VCu2O5 (Pnnm, no. 58) by r2SCAN meta-GGA => electron DOS mass mde 4.3 mₑ, effective density of states for electrons at room temperature 2.3e+20 cm⁻³, gap to the next-higher conduction band in the same spin channel 0.00 eV, effective mass of holes 6.4 mₑ, hole DOS effective mass 7.4 mₑ, effective density of states in the valence band at room temperature 5e+20 cm⁻³
PtCaSr3O6 (R-3c, no. 167) by r2SCAN meta-GGA => electron DOS mass mde 13 mₑ, effective density of states for electrons at room temperature 1.2e+21 cm⁻³, splitting between the lowest and second-lowest conduction bands 0.00 eV, effective mass of holes 2.1 mₑ, hole DOS effective mass 2.1 mₑ, effective density of states in the valence band at room temperature 7.5e+19 cm⁻³